First-principles data

When tetragonal Rb2RuCl5Br(100) surface (I4mm, #107) (7.0 Å film) is calculated with HSEsol, the ionization energy is 7.02 eV.

When tetragonal AgCuAl2Se4(100) surface (I-42m, #121) (11.2 Å film) is calculated with HSE, the ionization energy is 6.19 eV.

When the (110) surface of Hg2SeTe (I-42d) (6.7 Å film) is calculated with HSE, the ionization energy is 5.53 eV.

When orthorhombic LiLa2O3H(010) surface (Immm, #71) (7.5 Å film) is calculated with BLYP, the ionization energy is 4.28 eV.